First-principles data

HSE06 on r2SCAN geometries gives an O atom (bonded to 2 Ga and 1 Zn at 1.83 to 2.09 Å) in low-density amorphous structure of InGaZnO4 at 5.53 grams per cubic centimetre (defect-free, quenched sample 3) (remark: such values missed their lab check; a learned potential made the glass) a C_Q(¹⁷O) of 4.23 MHz. rev-vdW-DF2 predicts that a cyclo[CH(SiCl3)CHCHCHCH] ring adsorbed on the Si-terminated TiSi2(111) surface (C54 structure) has a d(C_ads–Si_surf), shortest of 1.98 angstrom, a max. Cl-Si bond length (adsorbate) of 2.06 angstrom, a Si-C bond length of the adsorbed species of 1.88 angstrom and a length of the longest C-C bond within the adsorbed species of 1.55 angstrom. r2SCAN with HSE06 band edges predicts that Cr_Hf in ordered Hf0.5Zr0.5O2 (Cmmm, No. 65) (remark: this method missed its lab check) has a highest stable charge state of 2 e. harmonic transition-state theory on r2SCAN+rVV10//rev-vdW-DF2 gives the transfer of SiI from adsorbed cyclo[C(CH2CH3)(SiI)CHCHCHCH] to the Si-terminated (111) face of NiSi2 to leave an adsorbed EtCp ligand (remark: the same calculation in rev-vdW-DF2 missed its lab check on barriers) a base-10 logarithm of the forward reaction rate constant in s⁻¹ at 200 °C of 5.0, a base-10 logarithm of the forward reaction rate constant in s⁻¹ at 300 °C of 6.6, a base-10 logarithm of the forward reaction rate constant in s⁻¹ at 400 °C of 7.7 and a log10 of the site-normalized backward rate constant in s⁻¹ at unit coverages, 300 °C of 6.9.